C20H16Br2 [P-1] by vdW-DF3-opt2 => effective mass of electrons 1.75 m_e
Al2SSe2 [I41md], -2.4% uniaxial strain along [110] by GGA-PBEsol => effective mass of electrons 0.38 m_e
Sn₄TeS₇ [P3m1], (0001) biaxial strain, ε = -1.5% by r2SCAN+rVV10 => effective mass of electrons 0.43 m_e
SnSi₃O₆ [R3], lattice fixed to that of SnGe₃O₆ by SCAN => effective mass of electrons 1.55 m_e
CaZnAsI [R3̄m] by rev-vdW-DF2 => effective mass of electrons 0.12 m_e
C₂H₇N₃O₂ [P1̄], under an applied pressure of 4 GPa by MS1 => effective mass of electrons 3.00 m_e
zinc blende GaN by LDA => effective mass of electrons 0.16 m_e; vs experimental value: electron mass 0.15 m_e (zincblende, band edge)
Al2SeSCl2 [Pm], -2.4% uniaxial strain along [010] by MN12-SX => effective mass of electrons 0.51 m_e
Tl₄HClBr₂ [P2/m] by r²SCAN (remark: doubtful) => effective mass of electrons 0.29 m_e
RbScGaF₇ [Imma] by r²SCAN => effective mass of electrons 0.75 m_e
MgSn4S5 [I4/m] by r²SCAN => effective mass of electrons 0.35 m_e
Ga₂Al₄P₃Sb₃ [P4̄m2], (001) biaxial strain, ε = -2.4% by PBEsol+D3 => effective mass of electrons 0.27 m_e
HfO₂ [Pbcn] by GGA-PBEsol => effective mass of electrons 0.97 m_e
Pb₃In₂O₆ [I4/mmm] by vdW-DF-cx (remark: doubtful) => effective mass of electrons 0.52 m_e
Mg₆SSeTe₄ [P3m1] by r²SCAN => effective mass of electrons 0.28 m_e
SnFBr [P2₁/m] by rVV10 => effective mass of electrons 0.29 m_e
Li₇TaO₆ [R3], (101̄0) biaxial strain, ε = +0.5% by r2SCAN-L (remark: doubtful) => effective mass of electrons 2.68 m_e
Hg₃GeO₄ [P1], (100) biaxial strain, ε = +0.75% by rev-vdW-DF2 => effective mass of electrons 0.61 m_e
C₂N₂S [Pbca] by HSE06+D3(BJ) => effective mass of electrons 1.54 m_e
Mo3Se2S2Te2 [Cm] by rVV10 (remark: doubtful) => effective mass of electrons 0.71 m_e
MgSe [R3̄m] by r2SCAN+D3(BJ) => effective mass of electrons 0.26 m_e
C₈H₁₈N₂Te₄ [C2/m] by optB88-vdW => effective mass of electrons 1.24 m_e
Sn3S5Te [P31m] by HSE03 => effective mass of electrons 0.39 m_e
NaP₃O₄Br₂ [Amm2] by r²SCAN => effective mass of electrons 0.39 m_e